{"formula": "RuPd2NiSi4", "sg": "Pm", "case": "+0.5% uniaxial strain along [010]", "xc": "r²SCAN", "longest distance from Ru to its first shell of neighbours [Å]": 2.509, "mean transverse strain [%]": -0.156}
{"formula": "Ru3ZrN4", "sg": "No. 65", "case": "at 12 GPa", "xc": "r²SCAN", "longest distance from Ru to its first shell of neighbours [Å]": 2.163, "change in volume [%]": -3.541}